Calculated properties

| formula | symmetry | case | theory | remark | result |
|---|---|---|---|---|---|
| CuAl2 (copper dialuminide) | I4/mcm, No. 140 | interstitial N atom, most stable position, N coordination: 4 Al, N source: N2(g) | PBEsol on rescaled r2SCAN geometries | not checked against measurements | heat of solution without zero-point correction -1.29 eV; impurity solution energy after r2SCAN zero-point correction -1.25 eV |
| AlTiN2 | I41/amd, No. 141 | Ni at the N position, chemically ordered alloy | PBEsol on r2SCAN geometries | not checked against measurements | E_sol(Ni) vs. bulk Ni and N2 6.81 eV |
| IrO2 (iridium oxide) | P42/mnm, No. 136 | interstitial Al atom | optB86b-vdW on r2SCAN geometries | not checked against measurements | Al defect formation energy (reference: elemental bulk Al) -0.88 eV |
| amorphous SiO2 of low density | - | one HF molecule, at one cell's lowest site, centred 2.7 Å from the nearest atom of the undisturbed glass, closest contact H to O 1.76 Å | r2SCAN+rVV10 | not checked against measurements; the glass is a bond-switching model | energy of solution from the gas phase (negative if energetically favourable) -0.48 eV; zero-point correction to the dissolution energy 0.07 eV |
| borophosphosilicate glass (BPSG) with 3 B and 2 P atoms per 14 Si atoms (Si28B6P4O75 cell) | - | one He atom, most stable site in a single supercell, center 2.97 Å from the nearest unperturbed host atom, shortest guest–host distance d(He–O) = 2.97 Å | r2SCAN on r2SCAN+rVV10 geometries | not checked against measurements; the glass is a bond-switching model | energy of solution from the gas phase (negative if energetically favourable) 0.00 eV |
| TiSi2 (titanium disilicide) | Fddd, No. 70 | Li at the Si position, rich conditions defined by equilibrium with the elemental solids or by vacancy formation energies falling to zero, other intermetallic or compound phases disregarded | RPBE on r2SCAN geometries | not checked against measurements | Li impurity formation energy in the Ti-rich limit, referenced to bulk Li 0.64 eV; Li impurity formation energy in the Si-rich limit, referenced to bulk Li 1.41 eV |
| Pd (palladium) | Fm-3m, No. 225 | interstitial C atom, ground-state site, C–Pd coordination number 6, carbon uptake from CH4 with H2 evolution | PBEsol on rescaled r2SCAN geometries | the same calculation in r2SCAN missed its lab check on heats of solution; run without spin, though r2SCAN would give the crystal moments | heat of solution without zero-point correction 1.65 eV; impurity solution energy after r2SCAN zero-point correction 1.09 eV |
| a-C:H with 36 at.% H (modeled as C96H54) | - | one CH4 molecule, most stable location in one simulation box, center-to-nearest-atom distance in undisturbed glass: 2.79 Å, shortest H···H contact: 2.20 Å | PBE0-D3(BJ) on r2SCAN+rVV10 geometries | not checked against measurements; the glass is a bond-switching model | energy of solution from the gas phase (negative if energetically favourable) -0.36 eV |